DFT results

Crystal  Space group  Method  Shear elastic modulus [GPa]  Tensile modulus [GPa]
Ba2CuTeO6  I4/mmm, No. 139  r²SCAN+U  65  166
yttrium carbodiimide (Y2(CN2)3)  R-3c, No. 167  r2SCAN meta-GGA  22  61
ordered Sr0.25Ca0.75Sn1.5Ge0.5P2  R-3m, No. 166  r2SCAN meta-GGA  37  89
intermetallic Pt3Tl  P63/mmc, No. 194  r2SCAN meta-GGA  35  99